| Formula | Symmetry | Case | Functional | Energy relative to the unstrained cell [meV/atom] | Mean in-plane stress, positive in tension [GPa] |
|---|---|---|---|---|---|
| tetragonal Ba$_{2}$ZrSnO$_{6}$ | P4/mmm | -0.5% biaxial strain in the (001) plane | PET-OMat-S+D3(BJ) (machine-learned potential) | 0.734 | -1.607 |